Computed values

a-Si$_3$N$_4$ with an areal density of 4.3 per nm² for NH$_2$ and 4.3 per nm² for NH, tetrakis(dimethylamido)hafnium adsorbed on a full inhibitor layer of HCOOH (bound by HCOOH + NH2* → CHO2* + NH3; 4.3 per nm²), less one molecule per cell,, lateral cell area: 1.16 nm² by transition-state theory on HSE06-D3(BJ)//r2SCAN+rVV10 (remark: not checked against measurements; one patch of a glass that a learned potential made; the slab has a lower form; with estimated vibrations) → Arrhenius activation energy E$_a$,des for desorption of the intact molecule, T = 250 °C 1.08 eV, log10(k$_{des}$/s⁻¹) for molecular desorption at 150 °C 9.9, log10(k$_{des}$/s⁻¹) for molecular desorption at 250 °C 12.4
methylated amorphous SiO2 (a model of SiOCH), with 2.8 Si-CH3 and 1.4 OH per nm², SiH4 adsorbed, 1.45 nm² cell by transition-state theory on rev-vdW-DF2//r2SCAN+rVV10 (remark: not checked against measurements; one patch of a glass that a learned potential made; the slab may have a lower form) → Arrhenius activation energy E$_a$,des for desorption of the intact molecule, T = 250 °C 0.18 eV, log10(k$_{des}$/s⁻¹) for molecular desorption at 150 °C 11.7, log10(k$_{des}$/s⁻¹) for molecular desorption at 250 °C 12.1, log10(k$_{des}$/s⁻¹) for molecular desorption at 350 °C 12.4, log10(k$_{des}$/s⁻¹) for molecular desorption at 450 °C 12.5
bare TiN(100) slab, MoF6 adsorbed on a full inhibitor layer of butylphosphonic acid (bound by BuPO3H2 → PC4H10O3* + ½ H2; 5.6 per nm²), less one molecule per cell,, lateral cell area: 1.78 nm² by transition-state theory on rev-vdW-DF2//r2SCAN+rVV10 (remark: not checked against measurements; it binds more strongly between the inhibitors; the adsorbed precursor is ionized, so this holds only at about one per cell; with estimated vibrations) → Arrhenius activation energy E$_a$,des for desorption of the intact molecule, T = 400 °C 1.07 eV, log10(k$_{des}$/s⁻¹) for molecular desorption at 250 °C 5.0, log10(k$_{des}$/s⁻¹) for molecular desorption at 400 °C 7.3, log10(k$_{des}$/s⁻¹) for molecular desorption at 550 °C 8.8
clean ruthenium (0001) surface, trimethylaluminium adsorbed on a full inhibitor layer of (dimethylamino)trimethylsilane (bound by SiMe3(NMe2) → SiC5H14N* + ½ H2; 1.9 per nm²), less one molecule per cell,, lateral cell area: 1.57 nm² by transition-state theory on optB88-vdW//r2SCAN+rVV10 (remark: not checked against measurements; with estimated vibrations) → Arrhenius activation energy E$_a$,des for desorption of the intact molecule, T = 250 °C 1.66 eV, log10(k$_{des}$/s⁻¹) for molecular desorption at 150 °C -1.3, log10(k$_{des}$/s⁻¹) for molecular desorption at 250 °C 2.5, log10(k$_{des}$/s⁻¹) for molecular desorption at 350 °C 5.1
clean (001) surface of C54-type TiSi$_2$, ethanol adsorbed, lateral cell area: 1.57 nm² by transition-state theory on r2SCAN+rVV10 (remark: not checked against measurements; the slab has a lower form) → Arrhenius activation energy E$_a$,des for desorption of the intact molecule, T = 250 °C 1.13 eV, log10(ν$_{des}$ / s⁻¹) for desorption of the intact molecule at 250 °C 16.2, log10(k$_{des}$/s⁻¹) for molecular desorption at 150 °C 2.7, log10(k$_{des}$/s⁻¹) for molecular desorption at 250 °C 5.3, log10(k$_{des}$/s⁻¹) for molecular desorption at 350 °C 7.1, log10(k$_{des}$/s⁻¹) for molecular desorption at 450 °C 8.3
amorphous Al2O3 with 7.2 OH per nm², MoO2Cl2 adsorbed on a full inhibitor layer of butylamine (bound by BuNH2 + OH* → C4H10N* + H2O; 3.6 per nm²), less one molecule per cell,, 1.11 nm² cell by transition-state theory on rev-vdW-DF2//r2SCAN+rVV10 (remark: not checked against measurements; one patch of a glass that a learned potential made; the slab has a lower form; with estimated vibrations) → Arrhenius activation energy E$_a$,des for desorption of the intact molecule, T = 400 °C 1.05 eV, log10(k$_{des}$/s⁻¹) for molecular desorption at 250 °C 7.7, log10(k$_{des}$/s⁻¹) for molecular desorption at 400 °C 10.0, log10(k$_{des}$/s⁻¹) for molecular desorption at 550 °C 11.5
clean molybdenum (110) surface, Mo(CO)6 adsorbed on a full inhibitor layer of trimethoxy(propyl)silane (bound by Si(nPr)(OMe)3 → SiC5H13O2* + CH2O* + ½ H2; 2.0 per nm²), lateral cell area: 1.54 nm² by transition-state theory on r2SCAN+rVV10 (remark: not checked against measurements; with estimated vibrations) → Arrhenius activation energy E$_a$,des for desorption of the intact molecule, T = 250 °C 0.45 eV, log10(ν$_{des}$ / s⁻¹) for desorption of the intact molecule at 250 °C 16.4, log10(k$_{des}$/s⁻¹) for molecular desorption at 150 °C 11.1, log10(k$_{des}$/s⁻¹) for molecular desorption at 250 °C 12.1, log10(k$_{des}$/s⁻¹) for molecular desorption at 350 °C 12.8
hydroxylated ZrO$_2$(-111) in the monoclinic phase, with 4.5 bridging OH/nm², acetylacetone (enol) adsorbed, lateral cell area: 1.33 nm² by transition-state theory on rev-vdW-DF2//r2SCAN+rVV10 (remark: not checked against measurements) → Arrhenius activation energy E$_a$,des for desorption of the intact molecule, T = 250 °C 0.91 eV, log10(k$_{des}$/s⁻¹) for molecular desorption at 150 °C 7.6, log10(k$_{des}$/s⁻¹) for molecular desorption at 250 °C 9.7, log10(k$_{des}$/s⁻¹) for molecular desorption at 350 °C 11.1, log10(k$_{des}$/s⁻¹) for molecular desorption at 450 °C 12.0